Calculated properties

r2SCAN+rVV10 gives triclinic Pt2CuF12 (P-1) (300 K) a frequency at 50% cumulative lattice thermal conductivity of 39 cm-1 and a frequency at 90% cumulative lattice thermal conductivity of 92 cm-1. r2SCAN with spin–orbit coupling predicts that chalcopyrite silver gallium telluride (remark: The undoped crystal's own electrons and holes change the coefficient by 10 μV/K or more up to 10¹⁸ per cm³ at 900 K, and the second set's often at heavier doping and lower temperature too. Those values hang on the gap, and on giving electrons and holes the same relaxation time. r2SCAN usually makes a gap too narrow. HSE06 gives these bands a gap of 1.05 eV) has an electrical conductivity per relaxation time σ/τ of the undoped material at 600 K of 0.0053 ×10¹⁸ per Ω m s and an electrical conductivity per relaxation time σ/τ of the undoped material at 900 K of 0.074 ×10¹⁸ per Ω m s. HSE06 predicts that monoclinic Zn2TeO5 (C2/c) has a high-frequency dielectric constant ε∞ of 3.86, an index of refraction of 1.97, a birefringence of 0.060, a sub-gap reflectivity R of 0.106 and an αel of 10.4 Å³ per formula unit. r2SCAN+U predicts that rhombohedral CoLa2Ba2Te2O12 (R-3) (300 K) has a frequency at 50% cumulative lattice thermal conductivity of 51 cm-1 and a frequency at 90% cumulative lattice thermal conductivity of 146 cm-1. r2SCAN predicts that trigonal Li2GeF6 (lithium hexafluorogermanate) (P321) (300 K) has a frequency at 50% cumulative lattice thermal conductivity of 57 cm-1 and a frequency at 90% cumulative lattice thermal conductivity of 111 cm-1. r2SCAN gives monoclinic Ti2SrO5 (C2) a Kurtz–Perry effective second-harmonic generation coefficient dKP of 5.94 pm/V, a d_max for E(2ω) ∥ E(ω) of 11.6 pm/V and a Miller's rule coefficient Δ of 0.110 pm/V. r2SCAN predicts that tetragonal Bi2Pd4Hf3Sb2 (I-42m) (300 K) has a lattice contribution to the thermal conductivity of 5.9 W/m-K, a kL (no isotope scattering) of 5.9 W/m-K, a lattice contribution to the thermal conductivity with 100 nm grains of 2.9 W/m-K, a lattice thermal diffusivity of 3.5 mm²/s, a constant-volume heat capacity of 1.71 MJ/(m³ K) and a heat-capacity-weighted anharmonic linewidth-to-frequency ratio in percent of 0.79. r2SCAN+rVV10 and r2SCAN gives rhombohedral InGeSe (R-3m) an electron polaron coupling constant α of 0.102, a conduction-band polaron binding energy of 2.5 meV, a polaron mass for electrons of 0.059 m₀, a hole polaron coupling constant (Froehlich alpha) of 0.238, a hole polaron binding energy of 5.7 meV and a ⟨ħω_LO⟩ of 24 meV. r2SCAN+rVV10 predicts that trigonal Bi4As2S3 (P-3m1) has a linear strain along a (%) per 1% increase in volume of 0.17 and a percent c-axis strain at 1% volumetric strain of 0.66. HSE06 predicts that monoclinic CdMg2Se3 (Cc) has a high-frequency dielectric constant ε∞ of 4.74, an index of refraction of 2.18, a birefringence of 0.006, a sub-gap reflectivity R of 0.137 and an αel of 21.3 Å³ per formula unit. r2SCAN with spin–orbit coupling predicts that electrons in orthorhombic CoMoB (Pnma) (remark: The undoped crystal's own electrons and holes change the coefficient by 10 μV/K or more up to 10²¹ per cm³ at 300 K, up to 10²¹ at 600 K and up to 10²¹ at 900 K, and the second set's often at heavier doping and lower temperature too. Those values, of which some even have their sign reversed, hang on the overlap, and on giving electrons and holes the same relaxation time. r2SCAN can close a real gap. HSE06 gives these bands no gap) has a thermopower S with 1e+18 carriers/cm³ at 300 K of 7 μV/K, a thermopower S with 1e+19 carriers/cm³ at 300 K of 7 μV/K, a thermopower S with 1e+20 carriers/cm³ at 300 K of 5 μV/K and a thermopower S with 1e+21 carriers/cm³ at 300 K of -7 μV/K. r2SCAN predicts that cubic zirconium tungstate (P2_13) (remark: signs depend on the cell's orientation) has a r41 (electronic contribution) of 0.06 pm/V.